DFT results

## monoclinic Ti4Nb3N7 (C2/m, No. 12), neutral missing Nb atom (site 2 of 2), 42-atom cell, from the pure elements
vdW-DF-cx results
remark: doubtful: it includes the strain energy of another functional's geometry
defect formation enthalpy ΔHf: 1.92 eV

## MgAu5Al (P4/mmm), neutral Mg vacancy, 28-atom cell, from the pure elements
r2SCAN results
remark: doubtful
defect formation enthalpy ΔHf: 2.05 eV

## tetragonal Hg2SSe (I-42d, No. 122), neutral missing Hg atom, 32-atom cell, from the pure elements
HSE06 results
remark: doubtful: it includes the strain energy of another functional's geometry
defect formation enthalpy ΔHf: 3.00 eV

## MgCd3Sn2O6 (Pm), neutral Sn vacancy (site 1 of 2), 24-atom cell, from the pure elements
BLYP+D3 results
remark: doubtful: it includes the strain energy of another functional's geometry
defect formation enthalpy ΔHf: 3.85 eV